F-terminated monoclinic HfO2(001) (7.6 bridging F/nm²), S atom (bonded to H and C, and to Hf of the surface; donating an H bond to O) of intact adsorbed EtSH, θ = 0.95 nm⁻² | HSE06 ΔSCF on r2SCAN+rVV10 geometries (remark: not checked against measurements; one of several forms of this termination; the surface is metastable, as it has a lower form) | core-level S 2p3/2 binding-energy shift (relative to S bonded to H and C in gaseous EtSH): 0.03 eV